Computed values

| compound | space group | system | functional | remark | result | expt. |
|---|---|---|---|---|---|---|
| nickel oxide Ni$_{7}$O$_{8}$ | Cmmm, orthorhombic | - | r2SCAN+U | - | cell volume per atom 9.5 Å³ per atom | - |
| CuHfVO5 | P-1 | - | r2SCAN | - | largest atomic magnetic moment 0.32 μ_B | - |
| hexagonal lutetium manganite | P6$_{3}$cm, hexagonal | - | r2SCAN+U | - | shear modulus G 80 GPa; elastic modulus 209 GPa | - |
| Fe-Ru-Al compound Fe$_{3}$RuAl$_{4}$ | I4/mmm, tetragonal | double counting: fixed, bands: r2scan, kelvin: 300 | r2SCAN+DMFT at 300 K with a fixed double counting | - | proportion of states on the magnetic ions at the poorer edge of the DMFT band gap, defined as 0 if the gap is absent or set by a broad band 0.00 % | - |
| Ca$_{5}$Zr$_{3}$Ge$_{6}$SiTeO$_{28}$ | P1, triclinic | - | r2SCAN | - | optical dielectric constant calculated with r2SCAN 3.91 | - |
| GaAl(AsO$_{4}$)$_{2}$ | P2$_{1}$/m, monoclinic | - | HSE06 | - | theoretical band gap 5.11 eV | - |
| Au2O | Pn-3m | no spin | r2SCAN+rVV10 | - | formation energy per atom 0.08 eV/atom | - |
| alpha-iron(321) slab | - | - | r2SCAN | - | surface energy 2.61 J m-2 | Fe (δ, Im-3m): mean surface energy = 1.91 J/m² (at melting point, in argon, zero creep) |
| CaGeO4 | P212121 | - | r2SCAN | the magnetic order is undecided | magnetization M 0.00 μB per atom | - |
| Cu$_{9}$Mg$_{8}$Fe$_{3}$Sb$_{4}$O$_{27}$ | P-62m, hexagonal | - | r2SCAN+U | - | shear modulus G 51 GPa; elastic modulus 137 GPa | - |
| monoclinic cupric oxide | C2/c, monoclinic | - | HSE06 | - | theoretical band gap 2.60 eV | - |
| aluminum titanium tantalum nitride AlTiTaN$_{4}$ | Imma, orthorhombic | - | r2SCAN | - | cell volume per atom 11.0 Å³ per atom | - |